## C₆H₈Al₂O₄ (space group P1̄), +1% uniaxial strain along [001]
B1WC results
computed minimum vertical band gap: 4.488 eV

## Bi₂ZnO₄ (space group C2/m)
DFT-PBEsol results
computed minimum vertical band gap: 1.950 eV

## 6H-Ta₂Ba₄O₉ (space group P6₃/m), -2.4% uniaxial strain along [1-100]
DFT-r2SCAN results
computed minimum vertical band gap: 4.541 eV

## HfAgScSe₄ (space group Imma)
optB88-vdW results
computed minimum vertical band gap: 0.320 eV